* ScPSe₃S in P-1: r²SCAN+rVV10 layer thickness between outermost nuclei 5.20 Å, layer spacing in the crystal 6.92 Å, shortest contact between layers 3.62 Å